crystal	system	theory	remark	areal Bader charge density of the bottom Ru [e/nm²]	net Bader charge per unit area of the upper Rh [e/nm²]
hcp Ru(0001)/fcc Rh(111) interface	the lowest in energy of 3 small samples, listed from the bottom up, strained by up to 0.3%, close-packed rows parallel, with about 50% of the atoms exchanged at random between the two interfacial planes	r²SCAN	the mixing is imposed, and needn't be stable	2.5	-2.5